Computed values

crystal & space group & case & theory & volume [Å³ per atom] \\
\hline
CoCu2Al4 & C2/m, #12 & +2% biaxial strain in the (001) plane & PBEsol & 13.4 \\